DFT results

Within PBEsol ΔSCF on r2SCAN+rVV10 geometries, a surface Zr atom (bonded to 6 O, and to Cl of the adsorbate; 1.6 Å below the adsorbate-free surface's top heavy atom) beside the adsorbed product of the step O-H* + TaCl5 → O-TaCl4* + HCl on hydroxylated monoclinic ZrO₂(1̄11) surface (4.5 bridging OH/nm²) (θ = 0.75 nm⁻²) (remark: its lab check passed, but had no case like this; the product may have lower forms; less sure for a transition metal in a compound) is found to have a Zr 3d5/2 core-level shift with respect to the substrate line of -0.20 eV.